Simulation summary

Within HSE06+D3(BJ), monoclinic GaSeF (C2/m, monoclinic) is found to have a theoretical band gap of 3.08 eV.
Within DFT-r2SCAN, monoclinic InCd<sub>2</sub>KTe<sub>3</sub>Se (Cm, monoclinic) is found to have an average distance from Se to its 3 nearest neighbors of 2.670 Å and an average distance from Te to its 3 nearest neighbors of 2.857 Å.
Within DFT-HSE06, rhombohedral NiRhSi<sub>4</sub> (R-3m, rhombohedral) is found to have a theoretical band gap of 0.00 eV.
AgIrCuAl3 (P2/m) was studied in v2-sregTM, where its DOS near E<sub>F</sub> (about ±0.2 eV) equals 0.364 states/eV per atom.
Within DFT (LDA), Sc4Se3SCl4 (Fmm2) (-2% biaxial strain in the (001) plane) is found to have a volume of 22.0 A^3/atom.
monoclinic PdTlKClBr<sub>3</sub> (Pm, monoclinic) was studied in DFT-HSE06, where its theoretical band gap equals 2.48 eV.
cubic Ir<sub>2</sub>Si (Fm-3m, cubic) was studied in DFT-HSE06, where its volume equals 14.6 A^3/atom.
Within DFT-PBEsol, tetragonal Sr<sub>2</sub>CsSbO (P4/mmm, tetragonal) is found to have a frequency of the lowest Γ-point optical mode (negative values denote imaginary frequencies) of -90.11 cm-1.
Within DFT-PBEsol, trigonal Ga<sub>2</sub>B<sub>6</sub>N<sub>5</sub>P<sub>3</sub> (P3m1, trigonal) is found to have a volume of 9.4 A^3/atom.
Within r2SCAN+rVV10, monoclinic mercuric cyanamide (P2<sub>1</sub>/c, monoclinic) (biaxial ε<sub>∥</sub> = -3%, (010) plane) is found to have a theoretical E<sub>g</sub>^dir of 2.161 eV.
Within vdW-DF-C09, tetragonal AlCaBa<sub>2</sub> (P4mm, tetragonal) is found to have a theoretical band gap of 0.00 eV.
Within PBEsol+DMFT, rock-salt VC (Fm-3m) (+2.25% shear strain between [110] and [001]) is found to have a largest paramagnetic-state d-shell local moment at long times of 0.111 μ_B, a largest instantaneous d-shell magnetic moment of 1.719 μ_B and a QP mass enhancement of 1.176.
Within DFT-r2SCAN, Cd2GeSe4 (I-42m) (+2.4% biaxial strain in the (001) plane) is found to have a theoretical E<sub>g</sub>^dir of 1.848 eV.
Within r2SCAN+rVV10, Co2N (Pnnm) is found to have a theoretical band gap of 0.00 eV.
triclinic K<sub>6</sub>B<sub>2</sub>AsP<sub>3</sub> (P1, triclinic) was studied in BEEF-vdW, where its electron effective mass m* equals 0.59 m₀.
Within v2-sregTM, tetragonal CoZr<sub>2</sub> (I4/mcm, tetragonal) is found to have a DOS near E<sub>F</sub> (about ±0.2 eV) of 1.118 states/eV per atom.